Relaxed structures from a DFT study of interstitial O near the interface of amorphous Hf0.5Zr0.5O2 on amorphous SiO2

They can include metastable forms and reference structures, such as a clean host or a free molecule. Learned potentials proposed many of the starting structures, and made any amorphous part.

A periodic cell (Hf20O151Si35Zr20, charge -1, net moment 1 μB), relaxed in HSE06:
226
Lattice="11 0 0 0 11 0 0 0 24.4819" pbc="T T T"
O 7.085 3.674 0.081
Hf 8.056 7.369 0.122
Si 8.05 2.349 0.183
Zr 3.291 10.727 0.287
O 0.77 8.648 0.451
O 1.227 3.278 0.572
O 7.085 1.192 0.847
O 9.371 2.786 1.048
Hf 4.338 7.573 0.961
Zr 10.634 4.681 1.143
O 6.26 7.998 1.238
O 1.567 0.226 1.337
O 8.778 5.785 1.29
Hf 10.801 10.233 1.275
O 9.057 8.711 1.421
Zr 7.346 10.118 1.513
O 3.962 0.843 1.911
O 3.465 9.255 1.918
O 9.141 0.175 2.01
Zr 2.232 2.115 2.119
O 0.599 5.941 2.376
O 4.167 3.299 2.469
O 3.391 6.683 2.506
Hf 5.666 1.91 2.685
O 7.407 2.903 2.8
Hf 7.81 4.898 2.948
O 5.891 10.819 2.93
O 0.252 9.052 2.974
O 0.289 1.666 3.053
Hf 9.328 1.95 3.136
O 9.824 4.162 3.143
Hf 1.678 7.599 3.346
O 5.862 5.424 3.429
O 7.655 9.248 3.36
O 1.745 3.644 3.455
Zr 9.384 8.273 3.516
Zr 3.86 4.954 3.647
Zr 3.711 10.456 3.567
O 2.602 1.067 4.003
O 8.249 6.642 3.982
O 8.298 0.64 4.418
Zr 0.294 5.022 4.417
O 2.774 8.787 4.542
O 5.425 1.743 4.64
O 10.939 7.115 4.604
O 2.179 6.007 4.68
O 7.704 4.357 4.926
Zr 6.739 10.171 4.897
Hf 1.153 2.097 5.042
O 10.007 2.49 5.218
O 4.744 10.215 5.225
O 3.881 3.91 5.38
Zr 6.602 6.249 5.384
O 6.175 8.232 5.373
O 9.353 9.002 5.444
O 4.562 6.302 5.64
O 0.33 0.279 5.652
O 1.248 3.969 5.889
O 10.049 5.344 6.145
Zr 9.291 0.499 6.159
Hf 4.221 8.384 6.216
Hf 4.482 2.21 6.342
Zr 8.744 3.797 6.542
Zr 9.985 7.372 6.503
O 2.47 1.686 6.667
Hf 2.783 5.236 6.667
O 7.427 10.678 6.752
O 7.962 7.073 7.001
O 7.175 5.17 7.085
Zr 1.058 10.194 7.149
O 8.38 1.931 7.199
O 2.979 9.838 7.197
O 0.621 8.188 7.297
O 4.97 0.582 7.505
O 3.146 7.089 7.529
O 5.941 2.865 7.629
O 10.038 10.475 7.81
O 3.441 3.756 8.01
O 5.13 8.745 7.973
O 1.232 5.577 8.061
O 0.139 2.945 8.203
Zr 6.828 0.968 8.289
Zr 1.926 2.283 8.62
O 8.872 4.192 8.619
O 5.438 5.766 8.722
O 1.298 0.308 8.792
Hf 7.636 5.958 8.942
Hf 4.01 10.473 8.933
Hf 1.734 7.385 9.048
O 9.661 6.569 9.119
Hf 5.152 3.862 9.314
Zr 10.808 4.635 9.254
Hf 4.825 7.497 9.512
O 3.574 1.464 9.598
O 3.132 8.782 9.638
O 6.047 10.469 9.63
O 8.491 1.048 9.679
O 0.407 8.852 9.824
Zr 10.274 10.708 9.801
O 6.899 7.609 9.884
O 6.072 2.166 10.17
O 6.959 4.521 10.242
O 3.245 6.324 10.21
O 1.453 3.578 10.417
Hf 8.096 2.858 10.594
O 0.779 6.143 10.571
O 9.046 9.306 10.716
Zr 10.249 7.568 10.936
O 9.893 3.735 10.99
Zr 7.045 9.394 11.011
O 10.965 0.974 11.087
O 4.032 3.829 11.062
O 5.063 8.454 11.418
Hf 4.254 1.789 11.543
O 3.909 10.755 11.461
Hf 2.49 5.141 11.589
Hf 0.305 2.669 11.959
O 8.799 6.595 11.97
Si 4.153 9.437 12.345
O 7.244 10.867 12.271
O 2.428 2.009 12.485
O 8.019 2.351 12.478
O 0.282 7.743 12.611
O 5.53 1.722 13.026
Si 7.062 1.217 13.127
O 0.955 4.402 13.109
O 7.171 8.215 13.083
O 2.863 8.781 13.075
O 3.414 5.918 13.193
Si 8.28 7.04 13.402
O 5.136 9.79 13.617
O 0.319 1.943 13.842
Si 1.849 1.5 13.944
O 1.974 10.931 14.1
Si 10.982 7.597 14.17
O 7.622 5.853 14.272
O 9.379 7.776 14.344
Si 6.118 8.697 14.268
O 9.601 4.198 14.432
Si 2.217 9.401 14.436
Si 4.279 6.067 14.528
Si 0.193 4.61 14.562
O 5.309 7.342 14.568
O 7.491 0.918 14.662
O 5.034 4.641 14.762
O 0.377 6.187 14.828
O 0.842 8.732 14.92
O 2.771 2.208 15.043
Si 8.343 4.799 15.269
O 7.049 9.394 15.401
O 3.242 9.298 15.677
Si 7.69 10.852 15.831
O 7.193 3.819 15.884
O 0.679 3.912 15.939
O 3.462 6.304 15.929
Si 5.579 3.919 16.106
O 9.24 10.894 16.339
O 4.93 2.46 16.41
Si 3.379 2.02 16.519
O 9.026 5.554 16.519
O 0.31 1.456 16.946
O 3.086 0.533 17.045
Si 3.344 9.957 17.137
O 6.891 0.289 17.16
Si 0.887 2.969 17.224
O 5.059 4.811 17.376
Si 4.218 6.207 17.36
Si 10.019 0.663 17.539
O 2.484 2.947 17.502
O 5.362 7.325 17.596
O 4.816 9.839 17.695
Si 8.933 5.744 18.104
O 2.414 9.127 18.157
O 9.153 1.809 18.319
Si 6.177 10.388 18.268
O 3.132 6.516 18.519
O 7.668 6.593 18.491
O 0.158 3.471 18.585
O 10.236 6.535 18.607
O 7 9.06 18.692
O 10.399 10.595 18.698
O 8.715 4.332 18.841
Si 6.45 7.542 18.766
Si 9.682 3.098 19.155
Si 2.617 7.906 19.206
O 5.961 0.282 19.577
O 1.211 7.622 19.862
Si 10.675 7.236 19.985
O 5.884 7.142 20.226
Si 9.903 10.213 20.196
O 9.865 8.605 20.306
O 3.631 8.384 20.387
O 8.428 10.786 20.504
Si 7.008 0.499 20.773
O 9.655 2.857 20.765
O 7.188 2.083 20.925
O 10.463 6.175 21.192
Si 4.714 7.547 21.261
O 10.927 10.889 21.259
Si 8.355 2.842 21.738
O 3.948 6.253 21.853
O 7.815 4.312 22.111
O 6.332 10.914 22.101
O 5.407 8.467 22.412
O 1.065 7.514 22.636
Si 0.454 0.308 22.722
O 1.019 1.845 22.717
Si 10.695 6.591 22.746
O 5.229 4.204 22.812
O 2.635 4.072 22.911
Si 3.902 5.115 23.024
O 1.753 10.258 23.04
O 8.575 2.048 23.141
Si 6.126 9.726 23.142
O 9.454 7.456 23.247
Si 6.719 4.616 23.274
Si 1.625 8.649 23.599
Si 1.983 2.781 23.654
O 6.795 6.15 23.669
O 10.88 5.366 23.782
O 7.502 9.352 23.912
O 10.452 10.983 23.911
O 3.191 8.571 24
O 3.083 1.763 24.269
O 3.954 5.891 24.43
O 5.229 10.28 24.376

A periodic cell (Hf40O301Si70Zr40, charge +2), relaxed in HSE06:
451
Lattice="11 11 0 -11 11 0 0 0 24.4819" pbc="T T T"
Hf -3.047 7.414 0.15
O 7.016 14.7 0.09
O -3.957 14.77 0.097
Hf -2.945 18.389 0.129
Zr 3.375 10.82 0.178
Si -3.05 13.417 0.193
Si 8.014 13.424 0.211
Zr -7.777 10.815 0.313
O 0.766 19.675 0.425
O 1.227 14.263 0.533
O 1.15 3.373 0.569
O 0.942 8.715 0.787
Hf -6.73 7.618 0.896
Hf 4.376 7.599 0.938
O -4.059 12.321 0.91
O 7.099 12.292 0.995
O -1.699 2.884 1.129
Zr -0.429 4.708 1.13
O -1.72 13.829 1.071
Zr -0.378 15.645 1.113
O -4.834 8.048 1.208
Hf -0.192 21.268 1.214
O 6.29 8.064 1.273
O 1.699 11.285 1.27
O -2.065 8.804 1.381
Hf -0.234 10.633 1.44
O -9.492 11.329 1.379
O -2.257 16.867 1.429
O -1.981 19.775 1.444
Zr -3.817 10.149 1.461
Zr 7.318 10.111 1.52
O -2.343 5.945 1.565
O 3.466 9.326 1.846
O -7.635 9.301 1.919
O -7.075 11.924 1.933
O 4.02 11.955 1.866
O -2.088 11.243 1.986
Zr 2.302 2.317 2.13
O 9.21 11.222 2.065
Zr 2.239 13.119 2.058
O 0.609 6.086 2.171
O 0.682 16.835 2.296
O 3.369 6.804 2.491
O -6.734 14.375 2.537
O 3.447 17.715 2.504
O 4.253 14.396 2.602
Hf 5.709 12.966 2.722
Hf 1.457 7.92 2.765
O 0.11 12.363 2.777
Hf -5.339 12.962 2.755
O 5.869 10.837 2.854
O 0.245 20.071 2.934
O 0.005 9.347 2.99
O -5.237 10.829 2.959
O -3.616 14.012 2.957
Hf -1.679 1.988 3.137
O 0.357 1.984 3.126
Hf -1.788 12.951 3.131
O 7.424 14.047 3.069
Hf -3.133 15.979 3.072
O 2.014 4.089 3.224
O -1.207 15.145 3.197
O -1.11 4.261 3.264
Hf -3.054 5.035 3.288
O -3.564 9.173 3.308
Hf 1.66 18.597 3.283
Zr -1.769 8.352 3.376
O 7.571 9.237 3.44
O 1.481 14.399 3.428
Zr -7.358 10.504 3.548
Zr 3.704 10.479 3.459
O -5.021 16.44 3.505
Zr -1.616 19.342 3.493
Zr 3.895 5.125 3.693
O -4.975 5.559 3.7
Zr 4.07 16.123 3.72
O 2.527 12.03 3.922
O -8.425 12.166 3.995
Zr 0.528 5.209 4.247
O -0.049 7.236 4.281
O 2.428 8.923 4.282
Zr 0.386 15.936 4.332
O -2.712 17.673 4.272
O -2.651 6.731 4.411
O -2.847 11.64 4.389
O 8.221 11.685 4.381
O -0.083 18.056 4.423
O -8.294 8.756 4.542
O 2.21 16.945 4.625
O 5.341 12.434 4.681
O -5.63 12.723 4.718
Zr 6.623 10.35 4.841
Zr -4.375 10.153 4.881
O 2.301 6.165 4.953
O 4.686 9.703 5.017
Hf 1.146 12.974 5.047
Hf 1.089 1.925 5.12
O 4.756 6.724 5.242
O -6.371 10.183 5.245
O -0.98 13.362 5.155
O -1.019 2.313 5.253
O -1.762 9.143 5.308
O 3.946 14.867 5.35
O -3.411 15.388 5.373
O -1.533 20.04 5.392
O 4.041 4.102 5.511
O -3.3 4.475 5.491
O -4.869 8.203 5.523
Zr -4.35 17.224 5.557
O 4.49 17.292 5.631
O 1.244 3.869 5.686
O 0.289 11.186 5.698
Zr -4.438 6.272 5.779
O -10.693 11.165 5.768
Hf 3.533 8.181 5.851
O 6.728 8.389 5.897
O 1.324 14.854 5.854
O -0.734 5.389 5.958
O -0.794 16.222 6.017
Zr -1.797 11.343 6.08
Zr -1.152 7.357 6.176
Hf -6.898 8.38 6.197
Zr 9.21 11.448 6.152
Zr -1.116 18.229 6.28
Hf 4.447 13.2 6.388
Hf -6.516 13.257 6.418
Zr -1.83 3.71 6.6
Zr -2.015 14.642 6.577
Hf 2.772 16.141 6.623
Hf 2.601 5.02 6.727
O -3.701 10.66 6.729
O 7.306 10.824 6.674
O 2.453 12.611 6.65
O -8.536 12.72 6.706
O -2.875 6.796 7.131
O 0.532 8.032 7.12
O -2.858 17.506 7.069
Zr 0.856 10.1 7.234
O -2.597 12.825 7.178
O 0.495 18.947 7.211
O 6.515 8.475 7.265
O 2.815 9.635 7.261
O 8.425 12.93 7.26
Zr 0.799 20.992 7.304
O -8.234 9.712 7.405
O 3.173 6.868 7.459
O 4.905 11.507 7.482
O 3.146 18.002 7.494
O 5.109 8.529 7.556
O -6.115 11.582 7.597
O 5.908 13.861 7.643
O -5.048 13.889 7.684
O -1.142 10.322 7.786
O 9.781 10.36 7.824
O -5.927 8.729 7.954
O 3.458 14.66 7.966
O 0.096 3.07 8.066
O 3.419 3.659 8.092
O 1.173 5.507 8.112
O -5.14 5.768 8.148
O 0.051 13.983 8.098
O 1.284 16.452 8.093
O -5.197 16.71 8.231
Zr -4.22 11.961 8.281
Zr 6.788 12.033 8.283
O -2.13 4.285 8.516
O -2.185 15.186 8.53
Zr 1.846 13.251 8.571
Zr 1.846 2.177 8.651
O 1.012 11.392 8.739
Hf 1.672 7.385 8.836
O -10.087 11.392 8.752
Hf 4.017 10.398 8.931
Hf 1.704 18.356 8.888
Hf -3.172 6.036 9.018
Hf -6.961 10.32 9.017
Hf -3.211 16.959 9.009
Hf 5.127 15.005 9.313
Zr -0.171 15.587 9.298
O -1.219 17.443 9.337
Zr -0.18 4.599 9.375
O -1.194 6.467 9.415
Hf 4.911 7.288 9.367
Hf -6.071 7.358 9.41
Hf -5.875 14.977 9.352
O 3.286 8.508 9.508
O 6.015 10.325 9.526
O 3.395 12.251 9.544
O 0.471 8.88 9.632
O -4.911 10.421 9.647
O -7.639 12.23 9.62
O 0.414 19.887 9.612
O -7.799 8.468 9.722
O -2.556 12.092 9.696
O 8.399 12.099 9.723
O 6.916 7.57 9.821
Zr -0.873 10.786 9.778
Zr 10.091 10.778 9.811
O -4.047 7.591 9.869
O 3.825 16.761 9.989
O 3.828 5.795 10.066
O 5.971 13.179 10.107
O -4.088 4.589 10.231
O -5.027 13.18 10.152
O -4.081 15.581 10.284
O 1.388 3.518 10.416
O 1.413 14.516 10.36
O 1.142 6.273 10.567
O 1.101 17.239 10.575
O 9.04 9.242 10.72
O -1.897 9.27 10.732
Hf -3.017 13.858 10.669
Hf 7.963 13.868 10.698
O -1.175 3.64 11
Zr -0.553 7.662 11.018
Zr 7.021 9.317 11.039
O -1.152 14.66 10.959
Zr -0.593 18.642 10.976
Zr -3.923 9.353 11.069
O -0.105 11.907 11.134
O -7.008 14.617 11.114
O 4.006 14.607 11.064
O -0.158 0.916 11.171
O 5.088 8.274 11.34
O 3.908 10.548 11.309
O -5.866 8.3 11.362
O -7.085 10.552 11.359
Hf -6.79 12.637 11.508
Hf 4.184 12.633 11.48
Hf 2.613 16.04 11.534
Hf 2.601 5.046 11.57
Hf 0.285 2.596 12.03
O -1.999 6.62 12.003
Hf 0.283 13.609 11.973
O -2.029 17.626 11.993
O -3.652 10.882 12.23
O 7.265 10.89 12.154
Si -6.797 9.269 12.295
Si 4.188 9.275 12.268
O 2.377 12.867 12.424
O -8.621 12.87 12.456
O -3.119 13.4 12.535
O 7.826 13.4 12.551
O 0.363 18.898 12.645
O 0.4 7.812 12.699
O -5.546 12.545 13.008
O 5.405 12.54 12.996
O 1.031 15.329 13.048
O 0.997 4.333 13.107
O 3.468 5.891 13.119
O -3.705 8.189 13.068
O 7.261 8.194 13.061
O -8.038 8.658 13.126
O 2.932 8.691 13.091
Si 6.963 12.147 13.127
Si -3.984 12.167 13.147
O 3.5 16.854 13.097
Si -2.585 7.029 13.425
Si -2.597 18.053 13.419
O -5.755 9.708 13.489
O 5.231 9.709 13.463
O 0.311 12.881 13.834
O 0.334 1.854 13.884
Si 1.839 12.411 13.927
Si -9.132 12.395 13.958
O -8.975 10.828 14.089
O 1.968 10.842 14.067
O -3.285 5.832 14.242
Si -4.81 8.633 14.229
Si 6.167 8.647 14.235
Si 0.073 18.616 14.201
Si 0.08 7.58 14.256
O -1.351 15.17 14.345
O -3.278 16.872 14.27
O -1.524 7.772 14.404
O -1.529 18.81 14.378
O -1.352 4.156 14.467
Si 4.311 6.038 14.483
O -5.617 7.271 14.457
O 5.35 7.301 14.511
Si -8.657 9.324 14.485
Si 2.317 9.344 14.46
Si 0.244 15.569 14.502
Si 4.346 17.008 14.462
Si 0.244 4.557 14.581
O 7.434 11.828 14.631
O -3.536 11.87 14.663
O -5.934 15.62 14.703
O 5.069 15.574 14.707
O 0.442 17.148 14.712
O 0.444 6.131 14.824
O 0.987 8.649 15.037
O -8.194 13.13 15.021
O 2.769 13.156 14.988
O 0.991 19.643 15.023
Si -2.586 15.764 15.238
Si -2.624 4.775 15.286
O -3.939 9.339 15.389
O 7.051 9.344 15.394
O 3.407 9.319 15.647
O -7.593 9.29 15.697
O 3.45 6.29 15.848
Si 7.684 10.808 15.837
O -3.775 14.825 15.84
O -3.788 3.787 15.86
Si -3.375 10.818 15.854
O 0.701 14.89 15.89
O 3.538 17.3 15.852
O 0.728 3.861 15.951
Si -5.389 14.933 16.07
Si 5.592 14.87 16.077
O 9.233 10.903 16.326
O -1.857 10.892 16.43
O 4.91 13.423 16.377
O -6.031 13.478 16.372
O -1.997 5.57 16.542
Si -7.563 12.993 16.501
Si 3.352 12.992 16.486
O -1.852 16.435 16.506
O 0.235 12.471 16.937
O 0.338 1.413 16.957
O -7.792 11.505 17.047
O 3.02 11.508 16.998
Si 3.351 9.949 17.136
O -4.307 11.245 17.091
Si 0.931 2.919 17.244
Si -7.633 9.923 17.183
O 6.876 11.252 17.15
Si 0.853 13.968 17.205
Si 4.154 6.202 17.312
O 5.069 15.777 17.328
O -5.933 15.851 17.31
Si 4.307 17.217 17.287
O 2.531 2.899 17.49
O -5.468 7.261 17.471
Si 10.031 11.64 17.542
O 2.453 13.92 17.465
O 5.207 7.394 17.604
Si -1.038 11.691 17.583
O 4.764 9.913 17.826
O -6.261 9.701 17.945
Si -2.025 5.74 18.138
O -8.693 9.119 18.096
O 2.382 9.059 18.067
Si -2.132 16.734 18.06
O -3.488 17.53 18.195
Si -4.859 10.354 18.297
Si 6.183 10.386 18.3
O -1.904 12.842 18.354
O 9.192 12.781 18.362
O 3.241 17.587 18.438
O 3.032 6.451 18.456
O 0.213 3.422 18.61
O -0.693 6.509 18.622
O -3.249 6.595 18.646
O -3.93 9.072 18.63
O 0.111 14.504 18.551
O -0.929 17.624 18.625
Si 6.394 7.521 18.694
Si -4.492 7.554 18.728
O 6.985 9.028 18.671
O 10.39 10.542 18.679
O -2.228 4.308 18.836
O -0.62 10.653 18.754
O -2.331 15.372 18.891
Si 2.585 18.903 19.143
Si -1.27 3.079 19.181
Si 2.607 7.873 19.154
Si -1.352 14.136 19.171
O -5.011 11.287 19.581
O 6.023 11.299 19.599
O 1.204 18.461 19.765
O 1.24 7.657 19.93
Si -0.3 7.258 19.991
Si -0.348 18.227 19.987
O 5.93 7.097 20.193
O -5.186 7.244 20.154
Si -1.119 10.22 20.232
Si 9.936 10.226 20.2
O 3.687 8.363 20.275
O -1.142 8.611 20.289
O -7.48 8.425 20.374
O -1.046 19.631 20.398
O 8.459 10.776 20.535
O -2.586 10.788 20.587
O -1.315 2.891 20.806
Si -4.001 11.531 20.795
Si 7.06 11.524 20.791
O -1.358 13.894 20.789
O -3.822 13.118 20.922
O 7.233 13.106 20.95
O -0.527 6.236 21.234
Si -6.35 7.611 21.201
Si 4.747 7.559 21.199
O 10.956 10.976 21.221
O -0.564 17.172 21.203
O -0.091 10.848 21.326
Si -2.671 13.882 21.747
Si -2.624 2.886 21.766
O 3.942 6.313 21.847
O 3.93 17.291 21.802
O -3.201 4.343 22.14
O -4.732 10.993 22.12
O 6.377 10.969 22.134
O -3.202 15.358 22.125
O 5.428 8.514 22.347
O -5.671 8.528 22.374
O 1.055 18.541 22.617
O 1.007 1.911 22.73
Si -10.562 11.378 22.696
O 1.012 12.839 22.708
Si -0.31 17.608 22.741
Si -0.422 6.653 22.786
Si 0.422 11.314 22.767
O 5.183 15.235 22.795
O -5.795 15.256 22.795
O 2.593 4.157 22.923
O 0.952 7.558 22.887
O 2.586 15.123 22.857
Si 3.885 5.173 23.008
O -9.272 10.328 23.045
Si 3.861 16.162 22.969
Si 6.171 9.734 23.111
Si -4.962 9.778 23.118
O 1.702 10.257 23.163
O -2.503 13.086 23.169
O 8.581 13.107 23.198
Si -4.332 4.637 23.271
O -1.659 7.521 23.266
Si -4.312 15.676 23.266
O -1.533 18.475 23.286
Si 1.986 13.809 23.59
Si 1.607 19.701 23.557
Si 1.937 2.87 23.664
O -4.258 6.163 23.699
O -4.227 17.214 23.673
O -0.349 5.381 23.799
Si 1.613 8.68 23.787
O -0.158 16.379 23.794
O -3.596 9.381 23.899
O 7.532 9.354 23.907
O 10.422 11.032 23.875
O 3.215 8.599 23.994
O -7.833 8.653 23.97
O -0.566 11.045 23.984
O 3.14 12.823 24.17
O 3.961 5.934 24.427
O -5.825 10.335 24.396
O 5.305 10.284 24.388
O -7.968 12.892 24.357
O 3.881 16.942 24.381
